First-principles data

r²SCAN+rVV10 gives chalcopyrite zinc germanium arsenide (I-42d, No. 122) a theoretical density of 5.37 g/cm3, an energy relative to competing phases of -65 meV/atom and a cohesive energy of 3.18 eV/atom. In experiments on ZnGeAs2 (I-42d), the density is 5.32 g/cm³ (chalcopyrite).